Simulation summary

With PET-OMat-S (machine-learned potential), we obtain for LaY3Al8 [I-42d] an average volume per atom of 20.9 Å³/atom.
Calculations on orthorhombic Ni$_6$MoCr [Pmm2] with PBE yield an average volume per atom of 11.5 Å³/atom.